Computed values

1. orthorhombic La₄Ni₃Rh (Pmm2): DFT (r2SCAN) mean La Bader volume 23.6 Å3, mean Ni Bader volume 21.4 Å3, mean Rh Bader volume 25.2 Å3
2. tetragonal Ca₂MgPt₄Sn₃ (P4̄m2): DFT (r2SCAN) mean Ca Bader volume 14.8 Å3, mean Mg Bader volume 6.3 Å3, mean Pt Bader volume 29.3 Å3, mean Sn Bader volume 21.7 Å3
3. La6In2NF (Fm-3m): r²SCAN+rVV10 mean La Bader volume 26.2 Å3, mean In Bader volume 42.2 Å3, mean N Bader volume 13.4 Å3, mean F Bader volume 11.3 Å3
4. monoclinic Ta₄Nb₂In₃C₃ (C2/c): DFT (r2SCAN) mean Ta Bader volume 14.6 Å3, mean Nb Bader volume 14.2 Å3, mean In Bader volume 22.3 Å3, mean C Bader volume 11.2 Å3